First-principles data

Formula	Case	Functional	Remark	ΔE_B(Hf 4f7/2) relative to the substrate line [eV]	Initial-state contribution to the substrate-referenced hafnium 4f7/2 binding-energy shift [eV]	Final-state (screening) contribution to the Hf 4f7/2 binding energy shift from the substrate line [eV]
hydroxylated monoclinic HfO2(-111), with 2.3 terminal OH, 2.3 bridging OH and 2.3 H2O per nm²	surface Hf atom (bonded to 6 O, and to N of the adsorbate; 1.9 Å below the adsorbate-free surface's top heavy atom) beside reacted Hf(NMe2)4 (split into C6H19HfN3 (with H from the slab, on Hf and O) and C2H7N (with H from the slab, with no bond to the surface)), coverage 0.76 per nm²	r²SCAN ΔSCF on r²SCAN+rVV10 geometries	its lab check passed, but had no case like this; other products may be lower; less sure for a transition metal in a compound	-0.07	-0.04	-0.03